Simulation summary

When a copper substitutional on palladium (Cu_Pd) in δ-Pd₂Al₃ (1-in-18 replacement) is calculated with rVV10 (remark: doubtful: it includes the strain energy of another functional's geometry), the substitution energy is 1.3 eV.

When a bismuth substitutional on selenium (Bi_Se) in Cu₃NbSeTe₃ [R3m] (1-in-4 replacement) is calculated with r²SCAN-L (remark: doubtful: it includes the strain energy of another functional's geometry), the substitution energy is 2.2 eV.

We ran HSE06 on a niobium substitutional on uranium (Nb_U) in UReB₄ [Cmmm] (1-in-4 replacement) and found that its substitution energy is 1.6 eV.

We ran HSE06+D3(BJ) on an antimony substitutional on niobium (Sb_Nb) in Zr₃NbTe₈ [R3̄m] (1-in-4 replacement) and found that its substitution energy is 1.7 eV.

When a tungsten substitutional on iridium (W_Ir) in L12 TiIr₃ [Pm3̄m] (1-in-24 replacement) is calculated with SevenNet-l3i5 (machine-learned potential), the substitution energy is 0.8 eV.

When Hg substituting for In (site 1 of 7) in Ti5In11 [P4mm] (1 in 22) is calculated with r²SCAN, the substitution energy is 0.3 eV.

When a carbon substitutional on nitrogen (C_N) (next to 1 Ti and 5 Zr) in Zr₃TiN₄ [P1̄] (1-in-16 replacement) is calculated with r²SCAN, the substitution energy is 1.5 eV.

When a niobium substitutional on hafnium (Nb_Hf) (site 1 of 2) in Hf₄Zr₂C₅ [R3̄m] (1-in-12 replacement) is calculated with SCAN+rVV10 (remark: doubtful: it includes the strain energy of another functional's geometry), the substitution energy is 0.4 eV.

We ran SCAN+rVV10 on a tellurium substitutional on sulfur (Te_S) in CuAu-ordered copper aluminum disulfide (1-in-32 replacement) (remark: doubtful: it includes the strain energy of another functional's geometry) and found that its substitution energy is 1.8 eV.

We ran HSE06 on a mercury substitutional on aluminum (Hg_Al) (site 1 of 3) in WAl₅ [P6₃22] (1-in-30 replacement) and found that its substitution energy is 1.9 eV.

When a selenium substitutional on bismuth (Se_Bi) (12-fold site) in Ba₅Bi₂O₂ [P4/mmm] (1-in-8 replacement) is calculated with PBEsol, the substitution energy is -0.8 eV.

We ran HSE06 on a mercury substitutional on aluminum (Hg_Al) in chalcopyrite silver aluminum sulfide (1-in-8 replacement) (remark: doubtful: it includes the strain energy of another functional's geometry) and found that its substitution energy is 4.2 eV.